* Y2In3 [Fdd2], Ga substituting for In (11-fold site), 1 in 18: PET-OMat-S (machine-learned potential) substitution energy -0.1 eV
* tetragonal MgLaPdSi2 [I-4m2]: DFT (LDA) density of states within about 0.2 eV of the Fermi level 0.259 states/eV per atom
* O3-NaTiS2 [R-3m], neutral vacancy on the titanium sublattice, 28-atom cell: DFT-r2SCAN mean outward shift of the defect site's first shell of neighbours 0.087 Å, largest shift of a host atom 0.133 Å
* orthorhombic Ag2GeTe3 [Cmc2_1], (110)-oriented surface, 19.8 Å film: PET-OMat-S+D3(BJ) (machine-learned potential) surface energy 0.4 J/m2
* orthorhombic Ti5In [Amm2]: revTPSS density of states within about 0.4 eV of the Fermi level 1.288 states/eV per atom
* monoclinic Mn2SbVO6 [P2_1/c], (010)-oriented surface, 5.4 Å film: r2SCAN+rVV10 (remark: not the ground state) electron affinity 4.1 eV
* BiSb2GaTe6 [Cm]: r2SCAN+D3(BJ)-ATM energy of formation -0.2 eV/atom
* hexagonal Mg4IrPtSn2 [P-6m2], manganese atom occupying an iridium lattice site, 1 in 4: DFT-PBEsol (remark: doubtful) net spin moment of the cell 1.996 μB
* trigonal CdZn5S4Te2 [P3m1], bismuth atom occupying a tellurium lattice site (site 1 of 2), 1 in 8: DFT-r2SCAN (remark: doubtful: the moment doesn't fit the electron count, so bands are partly filled on this k-mesh) net spin moment of the cell 0.556 μB, largest spin moment on one atom 0.130 μB
* monoclinic InGa2As2Sb [Cm], (010)-oriented surface, 6.3 Å film: optPBE-vdW electron affinity 4.7 eV
* Sc2Ir5P2 [P4/mmm], Ag substituting for Ir (14-fold site), 1 in 20: DFT-PBEsol density of states within about 0.4 eV of the Fermi level 0.329 states/eV per atom
* hexagonal Hf3Cu2Zn3 [P-62m], neutral copper-on-zinc antisite, 24-atom cell, from the pure elements: DFT-r2SCAN defect formation energy 0.3 eV
* tetragonal TaW5Mo2 [I4/mmm], neutral vacancy on the tantalum sublattice, 32-atom cell, from the pure elements: DFT-r2SCAN defect formation energy 4.7 eV
* Zn2SSe [Pm], neutral S vacancy (site 4 of 4), 32-atom cell: DFT-HSE06 mean outward shift of the defect site's first shell of neighbours -0.072 Å, largest shift of a host atom 0.650 Å
* rhombohedral Hf6CN5 [R-3], arsenic atom occupying a nitrogen lattice site (site 1 of 3), 1 in 20: HISS density of states within about 0.4 eV of the Fermi level 0.157 states/eV per atom
* cubic Ti4C3N [Pm-3m], neutral vacancy on the titanium sublattice (next to 6 C), 32-atom cell: DFT-r2SCAN density of states within about 0.4 eV of the Fermi level 0.254 states/eV per atom